DFT results

Compound	Space group	Case	Theory	Formation energy [eV]
InZn3Ag4Sr2	P-4m2, No. 115	neutral vacancy on the Zn sublattice (4-fold site), 30-atom cell, from the pure elements	SevenNet-l3i5 (machine-learned potential)	0.55